According to r2SCAN+rVV10, an O atom (in C3NiO3; bonded to C; O-C 1.14 Å) of the adsorbed product of the step Ni(CO)4 → Ni(CO)3* + CO* on bare Ru(0001) (coverage 0.99 per nm²) (remark: the product may have lower forms) has a height h above the top non-H atom of the adsorbate-free slab of 3.8 Å.